delafossite CuGaO2, (11-20) surface, 7.4 Å thick layer; DFT (PBEsol); surface energy per unit area 1.13 J m⁻²